Computed values

1. InSb (F-43m) with Bi on 6.25% of the Sb sites (9.0×10²⁰ cm⁻³), periodic array of neutral dopants, at the undoped r2SCAN+rVV10 lattice, no spin-orbit coupling: DFT-r2SCAN (remark: not checked against measurements) energy shift of the top of the valence band on doping, with the cores of the host atoms lined up 0.030 eV, unfolded weight at the valence band edge E_v 99 %, proportion of the VBM wavefunction residing on Bi 5.1 %, E_C(doped) − E_C(undoped) with the host cores aligned -0.049 eV, retained spectral weight at the conduction band minimum (CBM) 99 %, CBM weight on Bi 2.6 %
2. fluorite CaF₂, interstitial Ag (Agᵢ) diffusion, path: the lowest for long-range travel, charge 0: DFT-PBEsol (remark: not checked against measurements) migration energy ΔE_m 1.00 eV, ΔV_m (> 0 if the migration barrier rises under compression) 0.5 Å^3
3. fluorinated monoclinic HfO2(001), with 7.6 bridging F per nm², A = 1.05 nm² per surface cell: r²SCAN+rVV10 valence band maximum of the slab's upper half relative to vacuum -8.10 eV, LUMO level of the upper half of the slab relative to vacuum -3.29 eV
4. amorphous gallium zinc oxide with an atomic Ga:Zn ratio of 5:1, O atom (neighbours Ga at 1.87 Å (which has 4 O), Ga at 1.96 Å (5 O), Ga at 2.00 Å (4 O), Ga at 2.25 Å (5 O); 2.92 Å from the defect) at an O vacancy (charge +2; the missing O was bonded to 3 Ga; nearest metals Ga at 2.3 Å, Ga at 2.3 Å, Ga at 2.9 Å, Ga at 3.0 Å and Zn at 3.3 Å): HSE06 on r²SCAN geometries (remark: such values missed their lab check; a learned potential made the glass; includes a lasting rearrangement of the glass) oxygen-17 quadrupolar coupling C_Q 3.29 MHz, asymmetry parameter of the nuclear quadrupole interaction 0.39
5. amorphous gallium zinc oxide with an atomic Ga:Zn ratio of 2:1, O atom (bonded to 2 Ga and 1 Zn; 3.35 Å from the defect) at interstitial H (charge +1; as a hydroxyl; nearest metals Ga at 2.5 Å, Ga at 2.6 Å, Ga at 2.7 Å, Zn at 2.9 Å and Ga at 2.9 Å): DFT-r2SCAN (remark: not checked against measurements; a learned potential made the glass; includes a lasting rearrangement of the glass; without the cell's charged background, about 0.2 eV higher per unit of positive charge; with the core hole its sign may differ) ΔE_B(O 1s, initial state) with respect to the pristine-film O average 0.04 eV, initial-state chemical shift of the O 1s XPS binding energy from the same atom's defect-free value 0.25 eV
6. Pt(CH₃)₂(CO)₂ + CH₃OH → Pt(CH₃O)(CH₃)(CO)₂ + CH₄ (gas-phase protonolysis): ωB97X-D3(BJ) S(products) − S(reactants) at 298 K and 1 bar -38.4 J/(mol K), ΣZPE(products) − ΣZPE(reactants) -1.6 kJ mol⁻¹
7. Zr/o-Hf₀.₅Zr₀.₅O₂/Zr stack in short circuit ((001)-oriented Pca2_1 film, (0001)-oriented metal), 8 cation planes thick, ordered alloy, hcp Zr strained to fit the film, abrupt single-domain model, polarization counted from cubic fluorite, polarized from bottom to top, with one O moved from the film's outermost layer into the electrode at the bottom interface, one per 79 Å², neutral cell: RPBE on r²SCAN+rVV10 geometries (remark: the same calculation in r2SCAN+rVV10 missed its lab check; the electrode is strained by up to 6.6%; an electrode reconstructed) energy change on moving that oxygen atom into the electrode 0.14 eV
8. SiH2(NEt2)2 adsorbed on hydroxylated β-Ga2O3(010), with 5.8 terminal OH and 5.8 bridging OH per nm², coverage 0.49 per nm², intact: rev-vdW-DF2//r²SCAN+rVV10 (remark: not checked against measurements; at best metastable, as a reacted form is lower in r2SCAN+rVV10) adsorption energy, negative when adsorption is favourable -0.88 eV
9. gas-phase dissociation YCp2(SH) → YCp2 + SH: r²SCAN-D4//ωB97X-D3(BJ) (remark: not checked against measurements) dissociation energy at 0 K 4.20 eV
10. wurtzite GaN, Re dopant on a Ga site (Re_Ga), charge +4, atom: Ga with 4 N at 1.90 to 2.14 Å, 3.3 Å from the defect: PBEsol ΔSCF on r²SCAN geometries (remark: such values missed their lab check, which had only other elements) Ga 2p core-electron binding energy shift (ΔCEBE) relative to the pristine lattice 1.74 eV
11. reaction Ir(hfac)(CO)2* → Ir(hfac)(CO)* + CO* on Ir(211) precovered with 5.5 CH3 per nm², 1.82 nm² cell, hfac: hexafluoroacetylacetonate: rev-vdW-DF2 (remark: the saddle has no imaginary mode on a rigid slab) TS Ir···C distance (bond cleavage) 2.22 Å, net Bader charge on the adsorbate in the activated complex -0.82 e, ZPE correction to E_a,fwd -0.01 eV
12. (111) face of bare platinum, ordered monolayer of the carboxylic acid C19H38O2 (R-COOH → RCOO* + ½ H2, R = octadecyl), 3.75 molecules/nm², 1 per cell: r²SCAN+rVV10 on rev-vdW-DF2 geometries (remark: not checked against measurements) per-molecule reaction energy ΔE_r (from the uncoated surface and gaseous reactant, ΔE_r < 0 favorable) -1.81 eV, work function of the unfunctionalized surface 5.84 eV
13. amorphous oxide with a metal composition of In:Ga:Zn = 2:3:1, Ga atom (with a share of the trapped electrons; neighbours O at 1.84, 1.88 and 1.89 Å; nearest metal In at 2.63 Å; 4.05 Å from the defect) at interstitial H (charge -1; as a hydroxyl; nearest metals Zn at 2.3 Å, Zn at 2.4 Å, Ga at 2.5 Å, Ga at 2.6 Å and Zn at 2.7 Å): DFT-r2SCAN (remark: not checked against measurements; a learned potential made the glass; metals trap two of the electrons, and in HSE06 such forms are almost never as stable as charge +1; without the cell's charged background, about 0.2 eV higher per unit of positive charge; with the core hole its sign may differ) ΔE_B(Ga 1s, initial state) with respect to the pristine-film Ga average 0.01 eV, initial-state chemical shift of the Ga 1s XPS binding energy from the same atom's defect-free value 0.51 eV
14. subsurface N interstitial in Cu(110), 1.8 N/nm², most stable site at a depth of 2.15–4.3 Å: rev-vdW-DF2 z(N) − z(top atoms of clean surface) -3.68 Å, distance from the nitrogen atom to its nearest copper neighbor 1.92 Å, Bader effective charge of N -1.11 e
15. amorphous In-Zn oxide (In:Zn = 2:1), O atom (bonded to 3 In and 1 Zn; 3.34 Å from the defect) at an O vacancy holding one H (charge -1; as H on metal; the missing O was bonded to 3 In; nearest metals In at 1.8 Å, In at 2.0 Å, In at 3.0 Å, In at 3.5 Å and Zn at 3.5 Å): DFT-r2SCAN (remark: such values missed their lab check; a learned potential made the glass; it may ionize in a larger cell; metals trap two of the electrons, and in HSE06 such forms are almost never as stable as charge +1; includes a lasting rearrangement of the glass) oxygen-17 quadrupolar coupling C_Q -2.31 MHz, asymmetry parameter of the nuclear quadrupole interaction 0.34
16. cubic ordered Ga₀.₇₅Al₀.₂₅P (P-43m), Li dopant on a Ga site (Li_Ga), ordered alloy: DD-RSH-CAM (remark: this charge state isn't settled) nearest-neighbour distance d_NN of Li (neighbour: Ga), charge +4 2.47 Å, distance of the Li atom from the lattice site, charge +4 2.38 Å
17. clean (110) surface of tungsten, C atom (bonded to 3 H and C; one of 4 alike) of intact adsorbed SiH3(NiPr2), at a coverage of 0.88/nm²: PBEsol ΔSCF on r²SCAN+rVV10 geometries (remark: its lab check passed, but had no case like this; partly dissociated, with a bond stretched by over 18%; at best metastable, as a reacted form is lower; the hole is probably overscreened in this small cell) C 1s binding energy (referenced to the Fermi level, calibrated to one measured line) 285.02 eV
18. Fe_i in a-SiN:H ([H] = 20 at.%), E_F = E_g/2 above the VBM: PBEsol on r²SCAN geometries (remark: not checked against measurements; the glass is a bond-switching model; no lower charge was tried; this method may prefer other sites) energetically favoured charge state -1 e
19. dissociation of adsorbed AlF₂I into AlFI* and F* on Al-terminated NiAl(100): RPBE//rev-vdW-DF2 forward barrier E_a,fwd, referenced to the adsorbed reactant 0.46 eV, E_TS relative to the gas-phase reactant -1.66 eV
20. otherwise H-covered Ge(001)-2×1, band of the symmetric B-H stretch of BH2 bonded to two Ge (one mode per cell) at the reacting site after the step B2H6(g) → BH3* + BH3(g) (at the two atoms of one dimer (bare Ge and bare Ge)), 2.6 nm² cell: DFT-PBEsol (remark: the product may have lower forms) average bond length for the stretching mode 1.208 Å
21. Hf₀.₅Zr₀.₅O₂:Ga (Pca2₁, 12.5% cation-site substitution, 3.12% of O sites vacant for charge balance), film constrained in plane to the (001) net of the polar phase, biaxially strained by 0%, own lowest-energy orientation, alloy modeled by one Hf₁₄Zr₁₄Ga₄O₆₂ SQS: DFT-PBEsol (remark: not checked against measurements) energy relative to the polar orthorhombic Pca2_1 film 0.0 meV per formula unit
22. rutile GeO₂ (P4₂/mnm), Al–vacancy complex (Al_Ge–V_O), charge 0, spin 1/2, about C2v symmetry, nucleus: O with 3 Ge at 1.87 to 1.91 Å, 1.88 Å from the atom with the most spin, mean of 2 alike: DFT-HSE06 (remark: this charge is never the stable one) a_iso(¹⁷O) -24.6 MHz, anisotropic ¹⁷O hyperfine coupling constant b (A∥ = a + 2b) -4.12 MHz, ¹⁷O quadrupole coupling constant 8.32 MHz, nuclear quadrupole coupling asymmetry η 0.05, spin-up minus spin-down electron count in the atom's Voronoi cell 0.026 electrons, N_s↑ − N_s↓ in the atom's PAW sphere 0.003 electrons
23. rutile TiO₂ (P4₂/mnm), Ir dopant on a Ti site (Ir_Ti), charge 0, spin 1/2, about C2h symmetry, nucleus: Ir with 6 O at 1.96 to 2.02 Å, part of the defect and with the most spin: PBEsol on HSE06 geometries (remark: transition-metal guests' couplings missed their lab check; much of the isotropic part may be the PAW potential's error; the PAW potential made test molecules' isotropic parts too large; the orbital term is left out, and may be large; the isotropic part lacks core polarization) isotropic ¹⁹³Ir hyperfine coupling a -42.2 MHz
24. Ta(110) with 0.8 Br per nm² on its terrace, etch step *Ta + *Br → TaBr(g) (the Ta is an adatom, and takes Br from the terrace), 1.23 nm² cell: r²SCAN+rVV10 (remark: not checked against measurements; a higher saddle may lie on the way) activation energy 0.43 eV
25. cubic Sc₂O₃ (Ia-3), Mg dopant on a Sc site (Mg_Sc), at the Sc site with 6 O neighbors (average distance 2.12 Å), spin moment 1 μB in the 0 charge state and 0 μB in the -1 charge state, with the -1 charge state in a metastable structure: DFT-HSE06 (remark: the same atoms are lower as another defect; such barriers missed their lab check, and real ones can be far lower) height of the crossing point above the initial-state minimum in the configuration coordinate diagram, electron capture at q = 0 2.37 eV
26. amorphous In-Zn oxide (In:Zn = 1:2), O atom (bonded to 1 In and 3 Zn at 1.97 to 2.19 Å), defect-free, quenched sample 3: r²SCAN with semicore states (remark: such values missed their lab check; a learned potential made the glass) oxygen-17 quadrupolar coupling C_Q -2.19 MHz
27. Zr(CH3CH(CH2)CH3)F3 adsorbed on Al-terminated D023-ZrAl3(110): rev-vdW-DF2 Bader charge on the adsorbate (net) -1.71 e, work function change upon adsorption at one adsorbate per 1.47 nm² -0.38 eV, highest adsorbate normal-mode frequency (harmonic approximation) 3014 1/cm
28. gaseous Fe(acac)3, name: tris(acetylacetonato)iron: G0W0@ωB97X-D3(BJ)//ωB97X-D3(BJ) (remark: not checked against measurements) negative of the energy of occupied level 13 relative to vacuum, counted from the highest, degenerate levels grouped 12.7 eV, negative of the energy of occupied level 14 relative to vacuum, counted from the highest, degenerate levels grouped 12.8 eV, negative of the energy of occupied level 15 relative to vacuum, counted from the highest, degenerate levels grouped 12.9 eV, negative of the energy of occupied level 16 relative to vacuum, counted from the highest, degenerate levels grouped 13.4 eV, negative of the energy of occupied level 17 relative to vacuum, counted from the highest, degenerate levels grouped 13.5 eV, negative of the energy of occupied level 18 relative to vacuum, counted from the highest, degenerate levels grouped 14.0 eV
29. H-decorated V_N near the interface of h-BN on 1L MoS₂, 1.8 Å into the h-BN from interface 1: r²SCAN+rVV10 (remark: one site in one model; includes a wider rearrangement of the stack; its depth differs with its charge; the same calculation in HSE06 missed its lab check) E_t − E_V (+2/0, ML MoS₂) 0.70 eV
30. transition state in the aqueous oxidation of the Ge-H bond of GeH3-H by H2SO5, 3 further explicit waters, etchant at 1 mol/L, its parts already together, one-step oxidation; at this point: Ge-O forms, H-O forms, Ge-H breaks, O-O breaks and H transfer: ωB97M-V/SMD//B3LYP-D4 (remark: probably too high, as this functional overestimates saddles with a long O-O bond) Ge–H(leaving group) Wiberg bond index 0.66, intrinsic atomic orbital (IAO) charge on the Ge center 0.47 e, partial charge on the leaving hydrogen from intrinsic atomic orbital analysis 0.01 e, Wiberg bond index of the forming Ge–O bond 0.11
31. 2H-MoTe₂, vanadium dopant on a Mo site: r²SCAN+rVV10 nearest-neighbour distance d_NN of V (neighbour: Te), charge 0 2.67 Å, distance of the V atom from the lattice site, charge 0 0.06 Å
32. H-covered Si(001)-2×1, band of the bend of SiH bonded to three Si (2 modes per cell) at the reacting site before the step H* + H* → H2(g) (at neighbouring atoms of two dimers in one row (Si-H and Sn-H)), 2.4 nm² cell: r²SCAN+rVV10 harmonic vibrational frequency of the band's lowest mode 613 1/cm, highest harmonic normal-mode frequency within the band 627 1/cm